Simulation summary

| Compound | Symmetry | Method | Formation energy [eV/atom] |
|---|---|---|---|
| C$_{3}$Mo$_{2}$W | No. 155 | optB86b-vdW | -0.2 |